First-principles data

CeGdS3 [#62] was studied in DFT-HSE06, where its computed min. direct gap equals 1.55 eV. Within DFT-HSE06, K3LiPtO4 [C2/c] is found to have a computed min. direct gap of 1.53 eV. CrF5Zn [#14] was studied in DFT-HSE06, where its computed min. direct gap equals 4.92 eV. Within DFT-HSE06, Br6Cs3Rb2Tl [#12] is found to have a computed min. direct gap of 4.76 eV, a bandgap calculated with spin–orbit coupling (SOC) of 4.40 eV and a computed minimum vertical band gap in the presence of SOC of 4.48 eV. Within DFT-HSE06, C2EuO6Rb2 [#166] is found to have a computed min. direct gap of 2.78 eV. Within DFT-HSE06, samarium oxymolybdate [#15] (remark: 4f levels left out) is found to have a computed min. direct gap of 3.48 eV. Within r2SCAN+rVV10, Cs5U2S4ICl8 [Immm] is found to have a computed min. direct gap of 0.93 eV. Within DFT-HSE06, FrRbSO4 [P3m1] is found to have a computed min. direct gap of 6.43 eV, a bandgap calculated with spin–orbit coupling (SOC) of 6.34 eV and a computed minimum vertical band gap in the presence of SOC of 6.39 eV. Within DFT-HSE06, Cd2K3O6Rh [#12] is found to have a computed min. direct gap of 1.05 eV. Within GW (G0W0@r2SCAN), Ag2F8Sn [#12] is found to have a computed min. direct gap of 2.93 eV, a renormalisation factor Z at the valence-band maximum of 0.67 and a Z factor at the conduction band edge of 0.66. Within DFT-HSE06, Al3Ca2H3O8 [#64] is found to have a computed min. direct gap of 6.43 eV and a bandgap calculated with spin–orbit coupling (SOC) of 6.34 eV. Within DFT-HSE06, Rb4IO6 [R-3c] is found to have a computed min. direct gap of 0.80 eV. Within DFT-HSE06, C14H24N2O16S2 [P-1] is found to have a computed min. direct gap of 4.26 eV and a bandgap calculated with spin–orbit coupling (SOC) of 4.20 eV. β-sodium aluminate was studied in GW (G0W0@r2SCAN), where its computed min. direct gap equals 7.44 eV, its renormalisation factor Z at the valence-band maximum equals 0.80 and its Z factor at the conduction band edge equals 0.87. Within DFT-HSE06, Cu2F4Tl [#15] is found to have a computed min. direct gap of 0.22 eV. Within DFT-HSE06, Al2Bi4Sr3 [#15] is found to have a computed min. direct gap of 0.63 eV, a bandgap calculated with spin–orbit coupling (SOC) of 0.17 eV and a computed minimum vertical band gap in the presence of SOC of 0.17 eV. CeCoO8Pa2 [#10] was studied in DFT-HSE06, where its computed min. direct gap equals 2.92 eV and its bandgap calculated with spin–orbit coupling (SOC) equals 2.79 eV. Within DFT-HSE06, calcium carbide [#12] is found to have a computed min. direct gap of 3.83 eV and a bandgap calculated with spin–orbit coupling (SOC) of 2.68 eV. K3NbTe4 [I-43m] was studied in DFT-HSE06, where its computed min. direct gap equals 1.58 eV, its bandgap calculated with spin–orbit coupling (SOC) equals 1.40 eV and its computed minimum vertical band gap in the presence of SOC equals 1.40 eV. hexagonal close-packed argon was studied in DFT-HSE06, where its computed min. direct gap equals 10.40 eV and its bandgap calculated with spin–orbit coupling (SOC) equals 10.34 eV. Experiment gives Ar (fcc, Fm-3m) a band gap of 14.2 eV. Experiment gives Ar (solid, Fm-3m) a band gap of 13.85 eV (exciton series limit, solidified gas, electron energy loss). Sr3Al3TaSi2O14 [P321] was studied in GW (G0W0@r2SCAN), where its computed min. direct gap equals 7.58 eV, its renormalisation factor Z at the valence-band maximum equals 0.78, its Z factor at the conduction band edge equals 0.83, its bandgap calculated with spin–orbit coupling (SOC) equals 7.48 eV and its computed minimum vertical band gap in the presence of SOC equals 7.53 eV. Mg2N4SiTi [#31] was studied in DFT-r2SCAN, where its computed min. direct gap equals 3.36 eV. CuInGeSe4 [I-4] was studied in DFT-HSE06, where its computed min. direct gap equals 1.74 eV and its bandgap calculated with spin–orbit coupling (SOC) equals 1.68 eV. Measurements on CuInGeSe4 (tetragonal) find a band gap of 1.26 eV. MoN6Na3Np2 [#12] was studied in DFT-r2SCAN, where its computed min. direct gap equals 0.14 eV and its bandgap calculated with spin–orbit coupling (SOC) equals 0.17 eV.